DFT (r2SCAN) predicts that a small electron polaron in KTP-type KO₅PSn has a polaron self-trapping energy of 0.40 eV, a trap level below the conduction band edge of 2.12 eV and a lattice distortion energy of 1.72 eV.
DFT (r2SCAN) predicts that a self-trapped hole in BaGaSnH [P3m1] (remark: no self-trapped carrier was found) has a polaron self-trapping energy of 0.00 eV.
r2SCAN+rVV10 predicts that a small electron polaron in Se₃TeZn₄ [P4̄3m] (remark: no self-trapped carrier was found) has a polaron self-trapping energy of 0.00 eV.
DFT (r2SCAN) gives a self-trapped hole (STH) in Ca₂O₆PtSn [P2₁/c] a polaron self-trapping energy of 0.11 eV, a trap level above the valence band edge of 0.45 eV and a lattice distortion energy of 0.34 eV.
DFT (r2SCAN) predicts that a self-trapped hole (STH) in weberite calcium pyroantimonate has a polaron self-trapping energy of 0.66 eV, a trap level above the valence band edge of 1.93 eV, a lattice distortion energy of 1.27 eV and a hopping activation energy E_a of 0.24 eV.
r2SCAN+rVV10 predicts that a small electron polaron in AgAlSeTe [I2₁2₁2₁] (remark: no self-trapped carrier was found) has a polaron self-trapping energy of 0.00 eV.
DFT (r2SCAN) gives a self-trapped hole in chalcopyrite CdSiAs2 [I-42d] (remark: no self-trapped carrier was found) a polaron self-trapping energy of 0.00 eV.
DFT (r2SCAN) predicts that a small electron polaron in Mg₄N₄Zr [P1̄] (remark: no self-trapped carrier was found) has a polaron self-trapping energy of 0.00 eV.